{"compound": "CrO6OsTl(11-20) slab", "space_group": "P312", "system": "film thickness 7.6 Å", "method": "HSE06", "remark": "doubtful: it includes the strain energy of another functional's geometry", "surface formation energy [J m-2]": -0.2}
{"compound": "S4Te2W3", "space_group": "Cm", "system": "vanadium on the W site (next to 5 S and 1 Te), site fraction 1/9", "method": "r²SCAN+D3(BJ)-ATM", "energy of substitution [eV]": -0.4}
{"compound": "copper bismuthate(100) slab", "space_group": "I4/mmm", "system": "film thickness 9.8 Å", "method": "HSE06", "DOS near EF (about ±0.2 eV) [states/eV per atom]": 0.114}
{"compound": "NiHfAs2", "system": "(001) film, about 13 Å thick (on the ordered crystal's own axes), with Bi for the outermost As", "method": "GGA-PBEsol", "mean nearest-neighbour distance [angstrom]": 2.484, "z_max − z_min of the atomic positions [angstrom]": 12.72, "minimum distance d_min from a substitution site to any atom in the rest of the slab [angstrom]": 2.696}
{"compound": "Ga2STe", "space_group": "C2/m", "method": "GLLB-SC", "theoretical energy band gap [eV]": 1.3}
{"compound": "americium oxychloride", "space_group": "P4/nmm", "system": "neutral O vacancy (V_O), relative to the pure elements, supercell of 24 atoms", "method": "r²SCAN", "formation energy [eV]": 4.1}
{"compound": "MnMoVW", "space_group": "F-43m", "system": "neutral Mo vacancy (Vac_Mo), 32-atom supercell", "method": "GGA-PBEsol", "remark": "doubtful", "total magnetic moment per cell [μB]": 0.226, "highest spin moment of any atom [μB]": 0.119}
{"compound": "caesium hexafluorotitanate(110) slab", "space_group": "Fm-3m", "system": "film thickness 12.7 Å", "method": "GGA-PBEsol", "ionisation energy [eV]": 8.2}
{"compound": "N7Nb2Ta2Ti3", "space_group": "Cm", "method": "GGA-PBEsol", "DOS near EF (about ±0.4 eV) [states/eV per atom]": 0.508}
{"compound": "I2NbSe2", "space_group": "C2/m", "system": "2D slab, 1L", "method": "PET-OMAD-S+D3(BJ) (machine-learned potential)", "cleavage energy [J m-2]": 0.5}
{"compound": "Ba2O8Sn3(110) slab", "space_group": "C2/m", "system": "film thickness 5.7 Å", "method": "HSE06", "ionisation energy [eV]": 5.8}
{"compound": "Ni3Ag3Sn2", "space_group": "R-3m", "method": "r²SCAN+rVV10", "remark": "doubtful: it includes the strain energy of another functional's geometry", "formation energy [eV atom⁻¹]": 0.0}
{"compound": "InAl3AsSb3", "space_group": "Amm2", "system": "neutral Al vacancy (next to 1 As and 3 Sb), 32-atom cell, from the pure elements", "method": "GGA-PBEsol", "formation energy [eV]": 2.7}
{"compound": "theta-Al2Cu", "space_group": "I4/mcm", "system": "Nb on the Cu site (Nb_Cu), 12.5% Nb doping", "method": "MS-B86bl", "DOS near EF (about ±0.4 eV) [states/eV per atom]": 0.383}
{"compound": "CrGe", "system": "(10-10) film, about 12 Å thick, with Pb for the outermost Ge", "method": "GGA-PBEsol", "net spin moment [μB per atom]": 0.1}
{"compound": "CaPd9Zr2", "space_group": "P4/mmm", "system": "Mo on the Zr site (Mo_Zr), site fraction 1/4", "method": "r²SCAN", "energy of substitution [eV]": 3.4}